DFT-r2SCAN predicts that Al4Au4Sr3 in Immm has a bulk modulus of 70 GPa.
DFT-r2SCAN predicts that B4Mn2Ta in Immm has a bulk modulus of 263 GPa.
r²SCAN+U predicts that Mg2Mn3O8 in P63mc has a bulk modulus of 158 GPa.
DFT-r2SCAN predicts that Au3YZn2 in P63/mmc has a bulk modulus of 111 GPa.
DFT-r2SCAN predicts that SnZr3 in Pm-3m has a bulk modulus of 105 GPa.
DFT-r2SCAN predicts that CrAl3 in I4/mmm has a bulk modulus of 101 GPa.
DFT-r2SCAN gives MnPd3 in P4/mmm a bulk modulus of 162 GPa.
DFT-r2SCAN gives AlRu16Si15 in Fm-3m a bulk modulus of 277 GPa.